DFT results

At the r2SCAN level, orthorhombic PdCaAs2 [#63] shows an intensity reflection coefficient at 450 nm of 39 %, an intensity reflection coefficient at 550 nm of 49 %, an intensity reflection coefficient at 633 nm of 56 % and an intensity reflection coefficient at 650 nm of 56 %.
At the r2SCAN level, Sc2HfIr3Ge3 [Amm2] shows an intensity reflection coefficient at 450 nm of 43 %, an intensity reflection coefficient at 550 nm of 43 %, an intensity reflection coefficient at 633 nm of 50 % and an intensity reflection coefficient at 650 nm of 50 %.